First-principles data

Ni3Co2Sb(PO4)6 in P1
functional: HSE06
theoretical bandgap: 0.38 eV